[r²SCAN] CaFeN3 (Pmma): avg. Bader vol. (Ca) = 12.7 Å^3, avg. Bader vol. (Fe) = 13.4 Å^3, avg. Bader vol. (N) = 14.3 Å^3
[r2SCAN+rVV10] InSeCl (P21/c): avg. Bader vol. (In) = 16.4 Å^3, avg. Bader vol. (Se) = 33.0 Å^3, avg. Bader vol. (Cl) = 29.9 Å^3
[r2SCAN+U] FrMnFeF6 (Imma): avg. Bader vol. (Fr) = 42.7 Å^3, avg. Bader vol. (Mn) = 9.6 Å^3, avg. Bader vol. (Fe) = 7.2 Å^3, avg. Bader vol. (F) = 15.2 Å^3
[r²SCAN] CuAg4 (I4/mmm): avg. Bader vol. (Cu) = 12.6 Å^3, avg. Bader vol. (Ag) = 17.0 Å^3
[r²SCAN] HfZrFe10 (Pmmm): avg. Bader vol. (Hf) = 14.8 Å^3, avg. Bader vol. (Zr) = 14.7 Å^3, avg. Bader vol. (Fe) = 13.6 Å^3
[r²SCAN] Ba2Pa2O7 (Imma): avg. Bader vol. (Ba) = 25.1 Å^3, avg. Bader vol. (Pa) = 16.0 Å^3, avg. Bader vol. (O) = 16.2 Å^3
[r²SCAN] Rb2PtF6 (P-3m1): avg. Bader vol. (Rb) = 23.9 Å^3, avg. Bader vol. (Pt) = 12.2 Å^3, avg. Bader vol. (F) = 14.4 Å^3
[r2SCAN+rVV10] C6H18AsCl2NSi2 (P-1): avg. Bader vol. (N) = 16.8 Å^3, avg. Bader vol. (H) = 7.2 Å^3, avg. Bader vol. (Si) = 4.2 Å^3, avg. Bader vol. (C) = 14.2 Å^3, avg. Bader vol. (As) = 18.0 Å^3, avg. Bader vol. (Cl) = 32.5 Å^3
[r²SCAN] PdSnSe (P213): avg. Bader vol. (Pd) = 19.2 Å^3, avg. Bader vol. (Sn) = 20.7 Å^3, avg. Bader vol. (Se) = 23.5 Å^3
[r2SCAN+rVV10] KSn3Br7 (C2/m): avg. Bader vol. (K) = 24.5 Å^3, avg. Bader vol. (Sn) = 23.4 Å^3, avg. Bader vol. (Br) = 36.8 Å^3
[r2SCAN+rVV10] C10H10BCl2F4Mo (Pmmn): avg. Bader vol. (Mo) = 12.3 Å^3, avg. Bader vol. (B) = 1.0 Å^3, avg. Bader vol. (C) = 9.9 Å^3, avg. Bader vol. (H) = 5.1 Å^3, avg. Bader vol. (Cl) = 30.6 Å^3, avg. Bader vol. (F) = 15.6 Å^3
[r²SCAN] Nb5RuPt4 (P4/mmm): avg. Bader vol. (Nb) = 13.3 Å^3, avg. Bader vol. (Ru) = 17.1 Å^3, avg. Bader vol. (Pt) = 19.3 Å^3